DFT results

OH-terminated Si(111) (one OH per top-layer Si), etch step (*Si)3Si(OH) + HF(g) + HF(g) → (*Si)2SiF(OH) + *SiH + HF(g) (HF breaking the Si-Si back bond, with a second HF as the proton's relay), in-plane cell area of 1.15 nm² | transition-state theory on RPBE//r²SCAN+rVV10 (remark: r2SCAN+rVV10 missed its lab check on barriers) | log10 of the rate constant in s⁻¹ for reaction from the adsorbed state at 25 °C -18.7 | log10 of the rate constant in s⁻¹ for reaction from the adsorbed state at 250 °C -4.6 | log10 of the rate constant in s⁻¹ for reaction from the adsorbed state at 600 °C 3.1
product complex of the gas-phase reaction Ru(EtCp)(dmpd) + SiH(NH2)3 → RuH(EtCp) + Si(NH2)3(CH(C(CH2)(CH3))2), singlet; second reactant: a molecular model of a hydride on nitride; surface modeled: silicon nitride; dmpd: 2,4-dimethylpentadienyl | ωB97X-D3(BJ) | entropy with respect to the infinitely separated reactants (298 K, 1 bar) -197.3 J/(mol K) | sum of Hirshfeld charges on the atoms of the first reactant -0.04 e
a-Ga-Zn-O (cation ratio Ga:Zn = 1:5), O atom (bonded to 2 Ga and 1 Zn; 3.75 Å from the defect) at an O vacancy (charge +2; the missing O was bonded to 1 Ga and 3 Zn; nearest metals Ga at 2.0 Å, Zn at 2.1 Å, Zn at 2.6 Å, Zn at 2.7 Å and Ga at 3.2 Å) | r²SCAN (remark: not checked against measurements; a learned potential made the glass; without the cell's charged background, about 0.2 eV higher per unit of positive charge; with the core hole its sign may differ) | O 1s binding energy shift in the initial-state approximation, relative to the O mean in the pristine film 0.18 eV | ΔE$_{B}$(O 1s, initial state) with respect to the same site in the defect-free cell 0.08 eV
fluorosilicate glass (SiOF) with 7 atomic percent fluorine (model composition Si$_{36}$F$_{8}$O$_{68}$), reaction Si-O + HBr → Si-Br + H-O of one molecule with one Si-O bond, at one 1.59 Å bond picked as typical, with the attacked Si bonded to 1 F and 3 O, and the leaving O to 2 Si at an angle of 153° to the bond | PBE0-D3(BJ) on r²SCAN+rVV10 geometries (remark: barely checked against measurements; the glass is a bond-switching model; probably about 0.2 eV too low, to judge by coupled cluster on molecules; the attacked bond doesn't fully break) | reaction barrier measured from the free molecule and the empty glass 1.71 eV | energy barrier relative to the most stable pre-reaction complex at the bond 1.91 eV
monoclinic HfO2 (P21/c), Al on Hf's site next to Sn on Hf's site, charge 0, spin 1/2, about C1 symmetry, nucleus: Sn with 7 O at 2.03 to 2.37 Å, part of the defect, 2.28 Å from the atom with the most spin | r²SCAN on HSE06 geometries (remark: a lower, rearranged state exists) | local spin population from Voronoi analysis -0.006 electrons
protonolysis reaction Al(NH$_{2}$)$_{2}$Cl(g) + NH$_{3}$(g) → Al(NH$_{2}$)$_{3}$(g) + HCl(g) | collision-limit rate theory on r²SCAN-D4//ωB97X-D3(BJ) (remark: the same calculation in ωB97M-V missed its lab check on rates; no saddle was found, and the real rate may be far lower) | log10 of the upper-bound bimolecular rate constant in cm³/(molecule·s) at 100 °C (high-pressure limit) -21.1 | log10 of the upper-bound bimolecular rate constant in cm³/(molecule·s) at 200 °C (high-pressure limit) -18.6 | log10 of the upper-bound bimolecular rate constant in cm³/(molecule·s) at 300 °C (high-pressure limit) -16.9 | log10 of the upper-bound bimolecular rate constant in cm³/(molecule·s) at 400 °C (high-pressure limit) -15.7
2H-WSe$_{2}$, complex of substitutional oxygen on the selenium site and a selenium monovacancy, 2H polytype, at the measured lattice, charge 0, C3v symmetry, atom: the defect's O, with 3 W as neighbours | r²SCAN | Einstein frequency along the stiffest axis (all other atoms fixed) 552 cm⁻¹ | Einstein wavenumber along the intermediate principal axis (all other atoms fixed) 483 cm⁻¹ | lowest vibrational wavenumber from the single-atom partial Hessian (all other atoms frozen) 482 cm⁻¹
Pt2Si (I4/mmm), free-standing 0.92 nm diameter [110] nanowire, 24 atoms per repeat, as Pt16Si8, 300 K, current along the wire | r²SCAN (remark: not checked against measurements; gapped, so only thermal carriers conduct and the value is very unsure) | G$_{ball}$ 0.655 G₀ | ballistic Landauer conductance per cross-sectional area G/A 0.0762 ×10¹⁵ S/m² | ballistic conductance per unit area normalised by its bulk value 0.141 | (σ/τ)/(σ/τ)_bulk at equal constant τ 0.0377
titanium-doped Ga$_{2}$O$_{3}$ in the α (R-3c) phase (Ti on 3.12% of Ga sites, 1.3×10²¹ Ti atoms per cm³), periodic array of neutral dopants, at the undoped r2SCAN lattice, site symmetry 1 | r²SCAN (remark: not checked against measurements; another form is close in energy, and other methods may prefer it) | mean Δa/a$_{0}$ (free cell) 0.153 % | Δc/c upon cell relaxation 0.182 % | strain normal to the c axis if the cell were allowed to relax 0.139 % | dopant lattice expansion coefficient β = (Δa/a)/N 1.18 Å³ | calculated change in E$_{g}$ due only to the lattice strain from the dopants -0.051 eV
alpha-Al$_{2}$O$_{3}$, cobalt interstitial, spin-1/2 center with charge 0 and roughly C1 symmetry | DD-PBE0 on HSE06 geometries (remark: this charge is never the stable one) | net unpaired spin on all aluminum atoms combined -0.14 electrons | net unpaired spin on all cobalt atoms combined 1.16 electrons | net unpaired spin on all oxygen atoms combined -0.03 electrons
OH-terminated α-cristobalite SiO$_{2}$(101) with 4.9 OH nm⁻² as single silanols, reaction O-WF5* + iPrOH → O-WF4(OiPr)* + HF (co-reactant's ligand exchange; following O-H* + WF6 → O-WF5* + HF; the grafted W is bonded to one O of the surface), simulation cell of area 1.63 nm² | r²SCAN+rVV10 (remark: charges from the smooth valence density) | Bader partial charge q of the W reaction center in the transition state 3.32 e | Bader partial charge q of the F reaction center in the transition state -0.72 e | Bader partial charge q of the O reaction center in the transition state -1.11 e | Bader partial charge q of the H reaction center in the transition state 0.72 e
1T-HfS$_{2}$ monolayer, free-standing, with one top-side S point vacancy and one Cs atom, deposited from above, final relaxed position, 47 atoms in the periodic sheet | r²SCAN+rVV10 | HOMO level, with the atom-side vacuum level as zero -4.01 eV | ε$_{LUMO}$ relative to E$_{vac}$ on the atom's side -3.92 eV
C$_{2}$H$_{5}$(ads) on Ru(0001) at a preadsorbed dmpd coverage of 1.3 nm⁻², 1.59 nm² cell, dmpd: 2,4-dimethylpentadienyl | optB88-vdW//rev-vdW-DF2 (remark: the same calculation in rev-vdW-DF2 missed its lab check on clean surfaces) | formation energy w.r.t. CH$_{4}$(g) + H$_{2}$(g) 0.98 eV
T-phase (P4mm) KNbO$_{3}$ (001) layer between two grounded Pt (001) contacts, single-domain slab of 16 cation layers, bottom plane NbO$_{2}$, top plane KO, fcc Pt constrained to the slab's in-plane lattice, abrupt contacts, initially downward polarization spontaneously reversed to upward | PBEsol on r²SCAN+rVV10 geometries (remark: not checked against measurements; a band edge is near the Fermi level in r2SCAN+rVV10, so carriers may spill into the film) | electric field in the film perpendicular to the interfaces (positive in the polarisation direction) 0.0 MV/cm
NbC (Fm$\bar{3}$m, cubic), silver diffusing by the vacancy mechanism, substitutional on the C site, paired with V_C | HSE06 on r²SCAN geometries (remark: not checked against measurements; a hybrid on so coarse a k-mesh is unreliable in a metal; activation energies built on it missed their lab check) | migration barrier in all three dimensions 3.12 eV
single Ni impurity atom in fluorosilicate glass (FSG) (SiOF) with 7% F, charge state q = 0, lowest-energy site per supercell, averaged over supercells | r²SCAN (remark: this method missed its lab check; the glass is a bond-switching model) | shortest Ni–X distance (X = any atom) 1.83 Å
4H-SiC, substitutional rhenium on the carbon site, 4H structure, C(k) site, net charge +1, spin 2S = 2, Re off-center after relaxation, free-carrier scattering omitted, 1E20 defects/cc | PBEsol (partly with r²SCAN force constants) + T-matrix and Boltzmann transport (remark: the same calculation in r2SCAN missed its lab check on dopants that give free carriers; the defect's scattering is probably a little low; leaves out scattering by the defect's spin or reorientation; from a small supercell, whose images affect the defect strongly) | average phonon-defect scattering rate at 2 THz 7.4 ns⁻¹ | average phonon-defect scattering rate at 3 THz 330 ns⁻¹ | average phonon-defect scattering rate at 4 THz 420 ns⁻¹ | average phonon-defect scattering rate at 6 THz 84 ns⁻¹ | average phonon-defect scattering rate at 8 THz 170 ns⁻¹ | average phonon-defect scattering rate at 12 THz 160 ns⁻¹
post-reaction complex of the ligand exchange Nb(CH$_{3}$)$_{3}$Cl$_{2}$ + Zn(C$_{2}$H$_{5}$)$_{2}$ → Nb(C$_{2}$H$_{5}$)(CH$_{3}$)$_{3}$Cl + Zn(C$_{2}$H$_{5}$)Cl in the gas phase, multiplicity: singlet | r²SCAN-D4//ωB97X-D3(BJ) (remark: not checked against measurements) | enthalpy change from the free reactants at 298 K -21.2 kJ mol⁻¹
the aqueous cleavage of the Si-N bond of Si(SiH3)2(NH2)-NHSiH3 (a cluster model of silicon-rich nitride) by HF, 3 further explicit waters, etchant at 1 mol/L, associative path | r²SCAN-D4/SMD//B3LYP-D4 (remark: this method missed its lab check; probably overstates the barrier, as another protonated group would leave first; a lower path may exist; ωB97M-V's Si-N barriers are far below those from measured etch rates) | effective activation Gibbs energy at 25 °C (maximum rise above the lowest preceding minimum, reactants included) 60.5 kJ mol⁻¹ | log10 of the per-bond transition state theory rate in s⁻¹ at 25 °C in 1 M etchant 2.2
hexagonal SiC (4H, P6₃mc) with 1.3×10²¹ Cd atoms/cm³ occupying 2.78% of the C positions, ordered array of neutral impurities on hexagonal (h) sites, 4 nearest-neighbor Si, pure host's r2SCAN lattice, local symmetry 3m, spin-orbit coupling neglected | HSE06 on r²SCAN geometries (remark: not checked against measurements; another form is close in energy, and other methods may prefer it; one dopant per cell can't show mixed charge states) | number of free charge carriers in the host bands per impurity atom 0.00
VN (P$\bar{6}$m2, hexagonal), substitutional palladium on the vanadium site | RPBE on r²SCAN geometries (remark: not checked against measurements) | defect formation energy of dissolved Pd, chemical potentials fixed by bulk Pd and bulk V 5.18 eV
zircon-type ZrSiO$_{4}$, complex of substitutional phosphorus on the silicon site and a hydrogen interstitial, in the q = 0 charge state | r²SCAN (remark: such values missed their lab check) | initial-state O 1s core-level binding energy shift relative to the pristine crystal, averaged over 2 atoms at 1.7 Å from the defect center (lower value of 2 inequivalent site types at that distance) 0.24 eV | initial-state ΔE$_{B}$(O 1s) w.r.t. perfect crystal (one atom at r = 1.7 Å from defect center, higher-valued of 2 site types at this r) 0.35 eV | O 1s E$_{B}$(defective) − E$_{B}$(pristine) in the initial-state picture for an atom 2.4 Å from the defect centre -0.05 eV | O 1s E$_{B}$(defective) − E$_{B}$(pristine) in the initial-state picture for an atom 2.6 Å from the defect centre 0.02 eV | Si 2p E$_{B}$(defective) − E$_{B}$(pristine) in the initial-state picture for an atom 2.7 Å from the defect centre 0.13 eV | initial-state O 1s core-level shift (CLS) in binding energy vs. pristine bulk, mean over 2 atoms 2.8 Å from the defect centre -0.01 eV
dissociation of adsorbed RuH into adsorbed Ru and adsorbed H on Al/Ru-terminated RuAl(110) | harmonic transition-state theory on optB88-vdW//rev-vdW-DF2 (remark: the same calculation in rev-vdW-DF2 missed its lab check on barriers) | log10 of the rate constant of the forward reaction in s⁻¹ at 200 °C 13.0 | log10 of the rate constant of the forward reaction in s⁻¹ at 300 °C 13.0 | log10 of the rate constant of the forward reaction in s⁻¹ at 400 °C 13.0 | log10 of the reverse rate constant in s⁻¹ at 300 °C, per site at unit coverages 10.3
aqueous-solution reaction SiF$_{3}$(Si(GeH$_{3}$)$_{3}$) + H$_{2}$O$_{2}$ ⇌ SiF$_{3}$(OSi(GeH$_{3}$)$_{3}$) + H$_{2}$O, read left to right, 1 molar in pure water, molecules treated as undissociated, explicit solvent omitted | ωB97M-V/SMD//B3LYP-D4 (remark: checked against only a few measurements) | free energy of reaction ΔG$_{r}$ (T = 25 °C) -499.3 kJ mol⁻¹ | E$_{el}$(products) − E$_{el}$(reactants) -514.4 kJ mol⁻¹